DFT results

At the HSE06@PBE level, a 2D sheet of rhombohedral Sb<sub>2</sub>Se<sub>2</sub>Te [R3m, no. 160] (2 layers) (remark: doubtful) shows an ionization potential (IP) of 4.6 eV.
At the DFT-HSE06 level, cubic LiAlH<sub>4</sub>(110) [P-43m, no. 215] (11.3 Å film) shows an ionization potential (IP) of 7.9 eV.
At the DFT-HSE06 level, hexagonal CdTe(10-10) (16.2 Å film) shows an ionization potential (IP) of 5.8 eV. Measurements on CdTe (F-43m) find an ionisation energy of 5.8 eV.
At the RPBE level, β-AgAlO<sub>2</sub>(010) (6.9 Å film) shows an ionization potential (IP) of 5.7 eV.